First-principles data

Yb$_2$(C$_2$O$_4$)(HPO$_3$)$_2$·4H$_2$O (P$\bar{1}$)
functional: r2SCAN
ytterbium 5d occupation number per atom: 1.1
centre of gravity of the occupied Yb 5d states with respect to the top of the valence band: -3.68 eV
ytterbium 4f occupation number per atom: 13
centre of gravity of the occupied Yb 4f states with respect to the top of the valence band: -1.31 eV
hydrogen 1s occupation number per atom: 0.5
centre of gravity of the occupied H 1s states with respect to the top of the valence band: -5.59 eV

Ca1 K2 Pa1 S4 (P2/m)
functional: r²SCAN+rVV10
formation energy per atom: -1.97 eV per atom

Ge3 La3 Ni1 (C2/m)
functional: r2SCAN
remark: metallic, and in good metals electrons carry most of the heat
Pugh's ratio B/G: 1.92
longitudinal wave velocity: 4.12 km/s
transverse wave speed c$_T$: 2.29 km/s
average sound velocity: 2.55 km/s
Θ$_D$: 262 K
κ$_{min}$: 0.58 W/mK

Co1 O5 Ra3 (I4/mcm)
functional: r²SCAN+U
net magnetization: 0.00 μ_B/atom

Mn3 O8 Sr2 Y1 (P4/mmm)
functional: r²SCAN+U
volume dependence of the magnetic moment, ∂ln m/∂ln V: 0.29
bulk modulus: 139 GPa

Ca1 Mo1 N3 (C2/m)
functional: r2SCAN
shear modulus of elasticity: 52.8 GPa
elastic modulus: 137 GPa
Poisson's ratio ν: 0.30
density: 4.23 g/cm³
bulk modulus: 109 GPa
universal anisotropic index: 0.63

sodium ditellurite (Na$_2$Te$_2$O$_5$) (C2/c)
functional: HSE06
calculated bandgap: 4.09 eV

Cs2 S1 Si1 Te2 (C2/m)
functional: r²SCAN+rVV10
⟨V$_{Bader}$⟩(Cs): 41.2 Å^3
⟨V$_{Bader}$⟩(Si): 11.8 Å^3
⟨V$_{Bader}$⟩(Te): 56.2 Å^3
⟨V$_{Bader}$⟩(S): 36.3 Å^3